First-principles data

* gaseous Mg(EtCp)(NH2), name: amido(ethylcyclopentadienyl)magnesium: binary-encounter-Bethe (BEB) theory on Hartree-Fock orbitals with an ωB97M-V threshold (remark: not checked against measurements) total electron impact ionisation cross-section at 70 eV 21.0 Å², total electron impact ionisation cross-section at 100 eV 20.3 Å², total electron impact ionisation cross-section at 200 eV 16.0 Å², total electron impact ionisation cross-section at 500 eV 9.29 Å², total electron impact ionisation cross-section at 1000 eV 5.61 Å²
* gaseous Ru(allyl)I(CO)3, name: (allyl)tricarbonyliodoruthenium: binary-encounter-Bethe (BEB) theory on G0W0 levels//ωB97X-D3(BJ) (remark: not checked against measurements) total electron impact ionisation cross-section at 70 eV 28.2 Å², total electron impact ionisation cross-section at 100 eV 27.4 Å², total electron impact ionisation cross-section at 200 eV 22.0 Å², total electron impact ionisation cross-section at 500 eV 13.0 Å², total electron impact ionisation cross-section at 1000 eV 7.95 Å²
* gaseous TiCpBr3, name: tribromo(cyclopentadienyl)titanium: binary-encounter-Bethe (BEB) theory on G0W0 levels//ωB97X-D3(BJ) (remark: not checked against measurements) total electron impact ionisation cross-section at 70 eV 28.1 Å², total electron impact ionisation cross-section at 100 eV 26.7 Å², total electron impact ionisation cross-section at 200 eV 20.6 Å², total electron impact ionisation cross-section at 500 eV 11.8 Å², total electron impact ionisation cross-section at 1000 eV 7.08 Å²
* gaseous CH3CHF, name: 1-fluoroethyl radical: binary-encounter-Bethe (BEB) theory on G0W0 levels//ωB97X-D3(BJ) (remark: not checked against measurements) total electron impact ionisation cross-section at 70 eV 6.35 Å², total electron impact ionisation cross-section at 100 eV 6.42 Å², total electron impact ionisation cross-section at 200 eV 5.39 Å², total electron impact ionisation cross-section at 500 eV 3.31 Å², total electron impact ionisation cross-section at 1000 eV 2.04 Å²
* gaseous AsH2I, name: iodoarsine: binary-encounter-Bethe (BEB) theory on G0W0 levels//ωB97X-D3(BJ) (remark: not checked against measurements) total electron impact ionisation cross-section at 70 eV 10.5 Å², total electron impact ionisation cross-section at 100 eV 9.56 Å², total electron impact ionisation cross-section at 200 eV 6.86 Å², total electron impact ionisation cross-section at 500 eV 3.72 Å², total electron impact ionisation cross-section at 1000 eV 2.18 Å²
* gaseous Sn(SiH3)4, name: tetrakis(silyl)tin: binary-encounter-Bethe (BEB) theory on G0W0 levels//ωB97X-D3(BJ) (remark: not checked against measurements) total electron impact ionisation cross-section at 70 eV 23.3 Å², total electron impact ionisation cross-section at 100 eV 21.3 Å², total electron impact ionisation cross-section at 200 eV 15.3 Å², total electron impact ionisation cross-section at 500 eV 8.33 Å², total electron impact ionisation cross-section at 1000 eV 4.89 Å²
* gaseous TiCl2(NMe2)2, name: dichlorobis(dimethylamido)titanium: binary-encounter-Bethe (BEB) theory on G0W0 levels//ωB97X-D3(BJ) (remark: not checked against measurements) total electron impact ionisation cross-section at 70 eV 27.7 Å², total electron impact ionisation cross-section at 100 eV 26.8 Å², total electron impact ionisation cross-section at 200 eV 21.2 Å², total electron impact ionisation cross-section at 500 eV 12.4 Å², total electron impact ionisation cross-section at 1000 eV 7.49 Å²
* gaseous InH3(NH3), name: amminetrihydridoindium: binary-encounter-Bethe (BEB) theory on G0W0 levels//ωB97X-D3(BJ) (remark: not checked against measurements) total electron impact ionisation cross-section at 70 eV 9.19 Å², total electron impact ionisation cross-section at 100 eV 8.91 Å², total electron impact ionisation cross-section at 200 eV 7.19 Å², total electron impact ionisation cross-section at 500 eV 4.36 Å², total electron impact ionisation cross-section at 1000 eV 2.70 Å²
* gaseous BeBr, name: beryllium monobromide: binary-encounter-Bethe (BEB) theory on G0W0 levels//ωB97X-D3(BJ) (remark: not checked against measurements) total electron impact ionisation cross-section at 70 eV 6.41 Å², total electron impact ionisation cross-section at 100 eV 5.87 Å², total electron impact ionisation cross-section at 200 eV 4.28 Å², total electron impact ionisation cross-section at 500 eV 2.36 Å², total electron impact ionisation cross-section at 1000 eV 1.39 Å²
* gaseous SiMe3(Me-amd), name: (N,N'-dimethylacetamidinato)trimethylsilane: binary-encounter-Bethe (BEB) theory on G0W0 levels//ωB97X-D3(BJ) (remark: not checked against measurements) total electron impact ionisation cross-section at 70 eV 29.4 Å², total electron impact ionisation cross-section at 100 eV 28.4 Å², total electron impact ionisation cross-section at 200 eV 22.2 Å², total electron impact ionisation cross-section at 500 eV 12.9 Å², total electron impact ionisation cross-section at 1000 eV 7.77 Å²